Calculated properties

Within r2SCAN+rVV10, O₂ on Ge(100)-(2×1) bearing a SH–H pair on every dimer in the same-side (non-alternating) arrangement along the row (non-dissociative adsorption, θ = 0.78 nm⁻²) (remark: at best metastable, as a reacted form is lower in r2SCAN+rVV10) is found to have a shortest nonbonded O···H distance between adsorbate O and surface H of 2.78 Å and a largest O-O bond length change upon adsorption of 0.001 Å.